Computed values

SevenNet-0 (machine-learned potential) gives Sc2Pd3Ag (P4mm) a bulk elastic modulus of 119 GPa.
HSE06 gives Ca3Ag2Sn (P4/mmm, No. 123) a bulk elastic modulus of 37 GPa.